Within PBE, RuNi (R-3m) is found to have an electronic density of states near the Fermi level (within about 0.2 eV) of 1.406 states/eV per atom.
Within PBEsol, BaSrCd4Si4 (Cm) (+2% biaxial strain in the (001) plane) (remark: doubtful) is found to have an electronic density of states near the Fermi level (within about 0.2 eV) of 0.324 states/eV per atom.
Within revPBE+D3(BJ), Ga2NP (P3m1) is found to have an electronic density of states near the Fermi level (within about 0.2 eV) of 0.083 states/eV per atom.
Zr4HfC2N3 (Cm) (biaxial ε∥ = -2.4%, (001) plane) was studied in PBE, where its electronic density of states near the Fermi level (within about 0.2 eV) equals 0.243 states/eV per atom, its strain energy equals 25.25 meV/atom and its mean in-plane stress σ∥ (positive = tensile) equals -14.10 GPa.
LiTi (P4/nmm) was studied in PBEsol, where its electronic density of states near the Fermi level (within about 0.2 eV) equals 0.882 states/eV per atom, its unscreened plasma energy averaged over polarisation directions equals 3.910 eV, its unscreened plasma energy in the basal plane equals 3.873 eV, its Drude ħω_p (c-axis component) equals 3.985 eV, its ρ0λ averaged over transport directions equals 11.80 10⁻¹⁶ Ω m² and its basal-plane ρλ equals 12.69 10⁻¹⁶ Ω m².
Within r2SCAN, MoTiSi (P-62m) is found to have an electronic density of states near the Fermi level (within about 0.2 eV) of 0.834 states/eV per atom.
Within r2SCAN, Au3Pd (Pm-3m) (on the lattice of Au3Cu) (remark: doubtful) is found to have an electronic density of states near the Fermi level (within about 0.2 eV) of 0.273 states/eV per atom and a Fermi velocity averaged over the Fermi surface of 9.390 10⁵ m/s.
Within r2SCAN, NiPtFe2 (Pmmm) (biaxial ε∥ = +4.5%, (010) plane) is found to have an electronic density of states near the Fermi level (within about 0.2 eV) of 0.644 states/eV per atom, a Fermi velocity averaged over the Fermi surface of 3.723 10⁵ m/s, a spin polarization near the Fermi level of -63.65 % and a maximum local spin moment of 3.097 Bohr magnetons.